Calculated properties

PdCu3 [I4/mmm], (100) surface, 5.5 Å film / HISS+SOC (remark: doubtful: the k-mesh, or the interpolation on it, may be too coarse) / vacuum work function 4.33 eV